Within r²SCAN, a-Ga2O3 containing one excess H2O as molecular water or two hydroxyls (at a site beside a void where it rests at charge 0 as two hydroxyls, with O bonded to Ga at 1.90 Å, Ga at 1.92 Å, and O bonded to Ga at 1.87 Å, Ga at 2.25 Å, Fermi level at the conduction band minimum, against water vapour) (remark: a learned potential made the glass; not checked against measurements, and a related check on crystals missed; without dispersion; one site in one model) is found to have a charged-state formation energy (q = 0) of -1.40 eV. gaseous WH2Cl2⁻ (quartet, anion of: dichlorodihydridotungsten) was studied in r2SCAN-D4//ωB97X-D3(BJ) (remark: the doublet is spin-contaminated, so the true gap may differ much), where its electronic energy difference E(doublet) − E(quartet) equals 0.37 eV. Within transition-state theory on r2SCAN+rVV10, H2 adsorbed on a-Al2O3 with chemisorbed Ru(CO)3(tmm·H) (OH: 7.2 nm⁻², bound through O, formed from Ru(tmm)(CO)3 + O-H*) (1.11 nm² supercell, gas pressure 10 Pa) (remark: not checked against measurements; one patch of a glass that a learned potential made; the precursor's own reaction is doubtful; the slab has a lower form) is found to have a log10 of the equilibrium fractional coverage of the molecular (non-dissociated) precursor state at 250 °C, ignoring its reactions of -7.6. The complex formed by an interstitial hydrogen atom and a nitrogen-for-carbon substitution (H_{i}–N_{C}) in 4H-silicon carbide (space group P63mc, no. 186) (4H polytype, charge +1, spin 1/2, on the quasi-cubic site of C, about Cs symmetry, nucleus: Si with 4 C at 1.88 to 1.91 Å and 1 H at 2.00 Å, 2.0 Å from the atom with the most spin) was studied in HSE (remark: this charge is never the stable one; the isotropic part lacks core polarization), where its smallest-magnitude principal value of the ²⁹Si hyperfine tensor equals -42.7 MHz, its ²⁹Si A-tensor principal component of second-largest magnitude equals -44.2 MHz and its largest-magnitude principal component of A(²⁹Si) equals -44.5 MHz. The ligand transfer F* + Ga(NMe2)3 → NMe2* + GaF(NMe2)2, which hands NMe2 to a top Hf atom (originally bonded to 5 F and 1 O) on amorphous HfO2 with 6.7 F per nm² (1.19 nm² cell) was studied in rev-vdW-DF2//r2SCAN+rVV10 (remark: not checked against measurements; one patch of a glass that a learned potential made; the surface is metastable, as it has a lower form), where its adsorption energy before reaction (negative if bound) equals -2.01 eV, its reaction energy from the separated reactants to the adsorbed products, before desorption equals -0.74 eV and its ΔE_rxn (separated reactants → separated products, lowest-energy surface configuration found) equals 0.06 eV. the gas-phase reaction CdF → Cd + F was studied in a collision-limit estimate on r2SCAN-D4//PBE0-D3(BJ) (remark: not checked against measurements), where its upper bound on log10(k∞/s⁻¹) at 200 °C equals -15.3, its upper bound on log10(k∞/s⁻¹) at 300 °C equals -10.1 and its upper bound on log10(k∞/s⁻¹) at 400 °C equals -6.5. a freestanding ZrO2 membrane with (011) faces and 8 cation layers, derived from the polar oIII polymorph (Pca2_1) (polarization along c, fluorine substituted for oxygen 2:1 on both surfaces, 3 O replaced per surface per 38 Å² cell) was studied in r2SCAN+rVV10 (remark: not checked against measurements), where its mean bond length of F bound to 3 cations (inside the film) equals 2.26 Å and its mean Bader charge of F bound to 3 cations (inside the film) equals -0.81 e. Within ωB97M-V/SMD//B3LYP-D4, Si nitride Si-N bond cleavage by HF + H3O⁺ (Si(NH2)(OH)2-N(SiH3)2 cluster, water as solvent) (reactants plus 3 explicit H2O, preformed etchant complex conc. 1 M, associative mechanism) (remark: this method missed its lab check; the change with temperature is unreliable; probably overstates the barrier, as another protonated group would leave first; ωB97M-V's Si-N barriers are far below those from measured etch rates) is found to have an effective activation Gibbs energy at 80 °C (maximum rise above the lowest preceding minimum, reactants included) of 25.9 kJ mol⁻¹ and a log10 of the Eyring rate constant per bond (s⁻¹) at 80 °C and 1 M preassociated etchant of 9.0.